[r²SCAN+rVV10] Th2YCs3S6 (space group C2/m): electrons per atom (filled shells, S 3p) = 4.8, band centre from the Fermi level (filled shells, S 3p) = -4.36 eV
[r2SCAN meta-GGA] ZrCo6As4 (space group P-6m2): electrons per atom (filled shells, Zr 4d) = 3.1, band centre from the Fermi level (filled shells, Zr 4d) = -3.39 eV, electrons per atom (filled shells, Co 3d) = 7.9, band centre from the Fermi level (filled shells, Co 3d) = -2.27 eV, electrons per atom (filled shells, As 4s) = 1.6, band centre from the Fermi level (filled shells, As 4s) = -12.83 eV